Calculations on Y2CoIr2Rh in C2/m with r2SCAN meta-GGA yield a longitudinal speed of sound in a polycrystal of 4.877 km/s, a transverse speed of sound in a polycrystal of 2.477 km/s and an elastic Debye temperature of 321.7 K. With MACE-MPA-0 (machine-learned potential), we obtain for Cl at the Se position (next to 3 Pd) in monoclinic PtPd2Te4Se2 in Cm (1 out of 6) a substitution energy of -0.21 eV. Calculations on Sr2IrZn7 in P-4m2 with r2SCAN meta-GGA yield a lattice constant a of 4.164 Å and a lattice constant c of 11.21 Å. Calculations on a (110) slab of tetragonal LaRhGe in I4_1md (12.2 Å thick) with DFT (PBEsol) yield a computed band gap of 0.00 eV. With MGGAC, we obtain for orthorhombic YMnSi in Pnma a density of states within about 0.4 eV of the Fermi level of 0.636 states/eV per atom and a largest spin moment on one atom of 3.877 μB. With r2SCAN meta-GGA, we obtain for a neutral Ag monovacancy in trigonal AgZn7Ga4 in P-3m1 (48-atom supercell) a density of states within about 0.4 eV of the Fermi level of 0.301 states/eV per atom. With DFT (PBEsol), we obtain for orthorhombic RhPt5 in Cmmm a lowest optical phonon at the zone centre (negative if imaginary) of 106.7 cm⁻¹. Calculations on a neutral C vacancy (site 2 of 6) in Ta3NbTi2C6 in P3m1 (48-atom cell, from the pure elements) with r2SCAN meta-GGA yield a formation energy of 0.82 eV. Calculations on a (110) slab of tetragonal ScHfCo2 in P4/mmm (8.8 Å thick) with HSE06 hybrid DFT (remark: doubtful: it includes the strain energy of another functional's geometry) yield a surface energy of 2.04 J/m2. With vdW-DF3-opt2, we obtain for the (11-20) surface of PtNi3Cu2Al4 in P3m1 (8.0 Å film) a density of states within about 0.2 eV of the Fermi level of 0.514 states/eV per atom. With HISS, we obtain for a (110) slab of monoclinic AuAlS2 in P2/c (6.3 Å thick) a computed smallest direct gap of 4.076 eV. With HSE06 hybrid DFT, we obtain for trigonal Ni2AgIn in P-3m1 a density of states within about 0.4 eV of the Fermi level of 0.451 states/eV per atom. With BEEF-vdW, we obtain for a (11-20) slab of rhombohedral IrCo3Ni in R3m (5.1 Å thick) a work function of 4.87 eV. Calculations on a (11-20) slab of delafossite ScAgO2 in R-3m (6.4 Å thick) with HSE06 hybrid DFT yield an electron affinity of 2.10 eV. With SevenNet-l3i5 (machine-learned potential), we obtain for a neutral Sn monovacancy (site 1 of 2) in orthorhombic CsKCdSn in Amm2 (supercell size: 32 atoms, reference: pure elements) a formation energy of 0.85 eV. Calculations on a nanosheet of ordered NiSe0.5S1.5 with optB88-vdW yield an electron affinity of 4.99 eV. With DFT (PBEsol), we obtain for Pt substituting for Cd in stannite Cu2CdSiTe4 in I-42m (1 in 4) a substitution energy of 1.00 eV. With HISS, we obtain for a (001) slab of cubic EuPtGe in P2_13 (9.7 Å thick) (remark: doubtful: it includes the strain energy of another functional's geometry) a surface energy of 1.18 J/m2. Calculations on orthorhombic Sr2Pd in Pnma with DFT (PBEsol) yield a formation energy of -0.40 eV/atom. Calculations on a (101) slab of tetragonal tungsten digermanide in I4/mmm (9.2 Å thick) with HSEsol yield a computed band gap of 0.00 eV. Calculations on Sr2TeBr2 in R-3m with SevenNet-l3i5+D3(BJ) (machine-learned potential) yield a bulk modulus of 18 GPa. Calculations on monoclinic CaPS3 in C2/m with r2SCAN+D3(BJ) yield a volume of 24.0 Å³/atom. With DFT (PBEsol), we obtain for orthorhombic ordered PbSe0.75Te0.25 in Imm2 a volume of 29.8 Å³/atom. With HISS, we obtain for rhombohedral ordered PdIn0.75Al0.25 in R3 a density of states within about 0.4 eV of the Fermi level of 0.224 states/eV per atom. With DFT (PBEsol), we obtain for the (110) surface of CdZn2O3 in I4/mmm (9.0 Å film) a surface energy of 0.52 J/m2. Calculations on a (100) slab of monoclinic Pd8SbP2 in C2/m (7.1 Å thick) with DFT-LDA yield a work function of 4.86 eV. With DFT (PBEsol), we obtain for rhombohedral TlTaF6 in R-3m an elastic constant C13 of 9.29 GPa, an elastic constant C33 of 25.29 GPa, an elastic constant C44 of 4.53 GPa, a Poisson's ratio (Hill average) of 0.332, a longitudinal speed of sound in a polycrystal of 2.100 km/s and a transverse speed of sound in a polycrystal of 1.052 km/s. With DFT (PBEsol), we obtain for Sc4PdAg3 in P4/mmm an elastic constant C33 of 123.2 GPa, an elastic constant C44 of 46.13 GPa, a Poisson's ratio (Hill average) of 0.346, a longitudinal speed of sound in a polycrystal of 4.634 km/s, a transverse speed of sound in a polycrystal of 2.246 km/s and an elastic Debye temperature of 282.3 K. With PET-OMat-S (machine-learned potential), we obtain for cubic ordered NbMnNiAl0.25Ga0.75 in P-43m a shear modulus (Hill average) of 48.58 GPa, a Young's modulus (Hill average) of 134.0 GPa, a highest zone-centre vibration of the computed cell of 315.4 cm⁻¹, an energy of mixing from NbMnNiAl and NbMnNiGa in the F-43m structure of -0.688 meV/atom, a Poisson's ratio (Hill average) of 0.379 and a longitudinal speed of sound in a polycrystal of 5.524 km/s. Calculations on a slab cut parallel to the (110) plane of Ca2YZn3 (~8 Å thick, outermost Ca replaced by Sr) with rev-vdW-DF2 yield a work function of 3.22 eV. With HSE06 hybrid DFT, we obtain for Ga substituting for Zr in ZrS3 in P21/m (1 in 8) a computed gap between filled and empty levels of 0.834 eV, a net spin moment of the cell of 1 μB and a largest spin moment on one atom of 0.148 μB. With HSE06 hybrid DFT, we obtain for a (110) slab of monoclinic Ti3Nb2Ru5 in P2/m (5.6 Å thick) a computed band gap of 0.00 eV.